[r2SCAN ΔSCF on r2SCAN+rVV10 geometries] α-cristobalite SiO2(101) surface with 4.9 single silanol groups per nm², Br atom (in Br2H2HfN; bonded to Hf; one of 2 alike) of the adsorbed product of the step O-HfBr3* + NH3 → O-HfBr2(NH2)* + HBr (earlier: HfBr4 binds at O-H and loses Br as HBr), adsorbate coverage of 0.61 per nm² (remark: not checked against measurements; the product may have lower forms): E_B(Br 3d5/2) − E_B(Br 3d5/2, Br bonded to Hf in HfBr4 gas) = -1.20 eV, Br 3d5/2 CLS in the initial-state approximation, relative to Br bonded to Hf in isolated HfBr4 molecules = -0.76 eV, Br 3d5/2 BE shift due to final-state effects, referenced to Br bound to Hf in HfBr4 vapor = -0.44 eV
[HSE06 hybrid DFT] N on O's site in amorphous InGaZnO4, at an O site originally bonded to Ga at 1.88 Å, Zn at 2.06 Å, Ga at 2.15 Å, In at 2.18 Å, Fermi level at the conduction band minimum, against ½N2 and ½O2 (remark: a learned potential made the glass; not checked against measurements, and a related check on crystals missed; one site in one model; may include the glass's own relaxation; includes a lasting rearrangement of the glass): formation energy of the defect in the +1 charge state = 5.58 eV
[PBEsol (partly with r2SCAN force constants) + T-matrix and Boltzmann transport] 4H-SiC (P63mc), B on Si's site, 4H polytype, hexagonal (h) Si site, charge -1, no free-carrier scattering, 1e20 defects/cm³ (remark: the same calculation in r2SCAN missed its lab check on dopants that give free carriers; the defect's scattering is probably a little low): mean phonon-defect scattering rate at 2 THz (force-constant perturbation only) = 0.0090 ns⁻¹, mean phonon-defect scattering rate at 3 THz (force-constant perturbation only) = 0.051 ns⁻¹, mean phonon-defect scattering rate at 4 THz (force-constant perturbation only) = 0.19 ns⁻¹, mean phonon-defect scattering rate at 6 THz (force-constant perturbation only) = 1.3 ns⁻¹, mean phonon-defect scattering rate at 8 THz (force-constant perturbation only) = 7.8 ns⁻¹, mean phonon-defect scattering rate at 12 THz (force-constant perturbation only) = 26 ns⁻¹
[r2SCAN ΔSCF] diamond cubic Si (Fd-3m), N on Si's site next to Sb on Si's site, charge 0, atom: N with 3 Si at 1.83 to 1.84 Å, part of the defect (remark: such values missed their lab check; one k-point can split like atoms by about 0.3 eV): N 1s binding energy minus that of nitrogen substituting for silicon in charge state -1 = 0.36 eV, initial-state contribution to the N 1s core-level shift relative to substitutional N on the Si site in charge state -1 = 0.33 eV, final-state component of the N 1s CLS (vs. N_Si with q = -1) = 0.03 eV
[DD-PBE0 on HSE06 geometries] beta-Si3N4 (P63/m), C on N's site next to P on Si's site, charge +1, spin 1/2, on the N site with 3 Si at a mean 1.73 Å, about Cs symmetry, nucleus: P with 3 N at 1.66 Å and 1 C at 1.74 Å, part of the defect, 1.74 Å from the atom with the most spin (remark: the isotropic part lacks core polarization): ³¹P Fermi contact hyperfine constant = -91.3 MHz, b(³¹P) (A∥ = a + 2b) = 4.78 MHz
[harmonic transition-state theory on r2SCAN+rVV10//rev-vdW-DF2] the reaction Ru(cyclo[C(CHCH3)CHCHCHCHCH])* → Ru* + cyclo[C(CHCH3)CHCHCHCHCH]* on Ru(10-11) (remark: the same calculation in rev-vdW-DF2 missed its lab check on barriers; close to its periodic image, so may depend on the cell's size): lg(k_fwd/s⁻¹) at 200 °C = -0.1, lg(k_fwd/s⁻¹) at 300 °C = 2.1, lg(k_fwd/s⁻¹) at 400 °C = 3.7, log10 of the site-normalized backward rate constant in s⁻¹ at unit coverages, 300 °C = 0.5
[optB88-vdW//rev-vdW-DF2] surface reaction SiClF2* → SiClF* + F* on the Ni-terminated δ-Ni2Si(100) surface (axes b < a < c) (remark: the same calculation in rev-vdW-DF2 missed its lab check): E_TS − E_IS, with the adsorbed reactant as initial state = 1.04 eV
[PBE0-D3(BJ)//ωB97X-D3(BJ)] gas-phase abstraction Ni(dmap)2 + OH → Ni(CH3N(CH3)CH2CH(CH2)O)(dmap) + H2O, dmap: 1-dimethylamino-2-propoxide (remark: the same calculation in ωB97M-V missed its lab check on transition metals' reaction enthalpies): enthalpy change from reactants to products at 298 K = -64.7 kJ mol⁻¹